{"formula": "amorphous In-Ga-Zn oxide (In:Ga:Zn = 2:1:3)", "case": "Zn atom (bonded to 4 O; to 5 O without the defect; 2.65 Å from the defect) at interstitial H (charge -1; as a hydroxyl; nearest metals Zn at 2.3 Å, In at 2.5 Å, Zn at 2.6 Å, In at 2.8 Å and In at 2.8 Å)", "xc": "r2SCAN", "remark": "such values missed their lab check; a learned potential made the glass; it may ionize in a larger cell; metals trap two of the electrons, and in HSE06 such forms are almost never as stable as charge +1", "quadrupole coupling C_Q of ⁶⁷Zn [MHz]": 34.5, "field-gradient asymmetry η": 0.55}
{"formula": "a-Ga-Zn-O (cation ratio Ga:Zn = 2:1)", "case": "Zn atom (bonded to 4 O; 3.65 Å from the defect) at interstitial H (charge -1; as H on metal; nearest metals Zn at 1.7 Å, Ga at 1.7 Å, Ga at 2.8 Å, Ga at 3.0 Å and Ga at 3.4 Å)", "xc": "HSE06 on r2SCAN geometries", "remark": "such values missed their lab check; a learned potential made the glass; usually not the lowest form at this charge", "quadrupole coupling C_Q of ⁶⁷Zn [MHz]": 22.4}
{"formula": "a-Ga-Zn-O (cation ratio Ga:Zn = 1:5)", "case": "Zn atom (bonded to 4 O; 3.75 Å from the defect) at an O vacancy holding one H (charge -1; as H on metal; the missing O was bonded to 4 Zn; nearest metals Zn at 1.6 Å, Zn at 1.7 Å, Zn at 1.7 Å, Zn at 2.2 Å and Zn at 3.5 Å)", "xc": "HSE06 on r2SCAN geometries", "remark": "such values missed their lab check; a learned potential made the glass; metals trap two of the electrons, and in HSE06 such forms are almost never as stable as charge +1", "quadrupole coupling C_Q of ⁶⁷Zn [MHz]": 20.5}
{"formula": "a-Ga-Zn-O (cation ratio Ga:Zn = 1:2)", "case": "Zn atom (bonded to 3 O at 1.84 to 2.01 Å), pristine, quenched model 7", "xc": "r2SCAN with semicore states", "remark": "such values missed their lab check; a learned potential made the glass", "quadrupole coupling C_Q of ⁶⁷Zn [MHz]": 54.6}